Computed values

Within PBEsol, orthorhombic Ga₃As₂Sb (#44) (-3% biaxial strain in the (100) plane) (remark: without LO-TO splitting) is found to have a highest-frequency Γ mode without LO–TO splitting of 284 cm-1.
Within PW91, Zn4SnSeTe4 (P4mm) is found to have a ΔE_f of -0.04 eV per atom.
Within PBE, elpasolite cesium lithium yttrium chloride (-2.4% uniaxial strain along [001]) is found to have a density ρ of 3.205 g/cm³, a mean distance to the closest neighbouring atom of 2.830 Å, a min. Cl–1NN distance of 2.541 Å, a maximum distance from Cl to its first-shell neighbors of 2.713 Å and a strain averaged over the two transverse directions of 1.000 %. Experimentally, unstrained Cs2LiYCl6 (Fm-3m) has a density of 3.31 g/cm³.
Within PBEsol, orthorhombic Ta₂W₃Re (#35) is found to have a density of states N(E) averaged over approximately E_F ± 0.2 eV of 0.528 states/eV per atom.